First-principles data

PBEsol predicts that Sn at the Σ9 (221)[1-10] symmetric tilt grain boundary in bcc Mo (one solute atom per 0.89 nm²) (remark: the same calculation in r2SCAN missed its lab check) has a min E_seg vs. substitutional solute in bulk Mo (E_seg < 0: segregation favored) of -1.14 eV.